a dielectric-dependent hybrid with spin–orbit coupling gives a PbZr₀.₅Ti₀.₅O₃/Ba₀.₅Pb₀.₅TiO₃ heterostructure (substrate: PbZr₀.₅Ti₀.₅O₃(001)) (remark: this method failed a lab check: barrier for electrons) a CBM of the second layer relative to the first layer of -0.733 eV.
HSE06 with spin–orbit coupling gives Si0.28125Ge0.71875/Si on Si0.25Ge0.75(110) a CBM of the second layer relative to the first layer of -0.445 eV, a VBM of the first layer relative to the second layer of 0.406 eV, a calculated band gap Eg of the first layer of 0.948 eV and a calculated band gap Eg of the second layer of 0.909 eV.
HSE06 with spin–orbit coupling predicts that Ge0.90625Sn0.09375/Si0.59375Ge0.34375Sn0.0625 on Ge(001) has a CBM of the second layer relative to the first layer of -0.285 eV, a VBM of the first layer relative to the second layer of 0.541 eV, a calculated band gap Eg of the first layer of 0.459 eV and a calculated band gap Eg of the second layer of 0.714 eV.
HSE06 with spin–orbit coupling gives an InGaAs (75% In)/GaAsSb (43.75% Sb) heterostructure (substrate: InP(001)) a CBM of the second layer relative to the first layer of 0.524 eV, a VBM of the first layer relative to the second layer of -0.282 eV, a calculated band gap Eg of the first layer of 0.448 eV and a calculated band gap Eg of the second layer of 0.690 eV.
a dielectric-dependent hybrid with spin–orbit coupling predicts that a Ba₀.₅Pb₀.₅SnO₃/BaHf₀.₂₅Sn₀.₇₅O₃ heterostructure (substrate: PbSnO₃(001)) (remark: this method failed a lab check: barrier for electrons) has a CBM of the second layer relative to the first layer of 1.262 eV.
a dielectric-dependent hybrid with spin–orbit coupling gives a SrHfO₃/LaScO₃ heterostructure (substrate: LaGa₀.₅In₀.₅O₃(001)) (remark: this method failed a lab check: barrier for electrons) a CBM of the second layer relative to the first layer of 0.364 eV.
HSE06 with spin–orbit coupling gives an In₀.₄₃₇₅Al₀.₅₆₂₅As₀.₈₁₂₅P₀.₁₈₇₅/In₀.₅₆₂₅Al₀.₄₃₇₅As₀.₅P₀.₅ heterostructure (substrate: InP(001)) a CBM of the second layer relative to the first layer of -0.020 eV, a VBM of the first layer relative to the second layer of 0.067 eV, a calculated band gap Eg of the first layer of 1.629 eV and a calculated band gap Eg of the second layer of 1.675 eV.
HSE06 with spin–orbit coupling gives Zn0.875Cd0.125S/ZnS0.875Se0.125 on ZnS0.875Se0.125(001) a CBM of the second layer relative to the first layer of 0.164 eV, a VBM of the first layer relative to the second layer of -0.120 eV, a calculated band gap Eg of the first layer of 3.134 eV and a calculated band gap Eg of the second layer of 3.178 eV.
HSE06 with spin–orbit coupling gives a Mg₀.₃₇₅Cd₀.₀₆₂₅Zn₀.₅₆₂₅O/ZnO heterostructure (substrate: ZnO(0001)) a CBM of the second layer relative to the first layer of -0.306 eV, a calculated band gap Eg of the first layer of 3.101 eV and a calculated band gap Eg of the second layer of 2.472 eV.
a dielectric-dependent hybrid with spin–orbit coupling gives a β-Al₀.₅In₀.₅GaO₃/β-Al₁.₂₅In₀.₅Ga₀.₂₅O₃ heterostructure (substrate: β-Al₀.₅In₀.₅GaO₃(001)) a CBM of the second layer relative to the first layer of 0.430 eV, a calculated band gap Eg of the first layer of 4.664 eV and a calculated band gap Eg of the second layer of 5.479 eV.
HSE06 with spin–orbit coupling gives an In₀.₁₈₇₅Al₀.₅Ga₀.₃₁₂₅Sb/In₀.₀₆₂₅Al₀.₇₅Ga₀.₁₈₇₅Sb heterostructure (substrate: GaSb(001)) a CBM of the second layer relative to the first layer of 0.048 eV, a VBM of the first layer relative to the second layer of 0.144 eV, a calculated band gap Eg of the first layer of 1.125 eV and a calculated band gap Eg of the second layer of 1.317 eV.
HSE06 with spin–orbit coupling gives an InGaAs (56.25% In)/InAs heterostructure (substrate: InP(001)) a CBM of the second layer relative to the first layer of -0.148 eV, a VBM of the first layer relative to the second layer of -0.134 eV, a calculated band gap Eg of the first layer of 0.601 eV and a calculated band gap Eg of the second layer of 0.319 eV.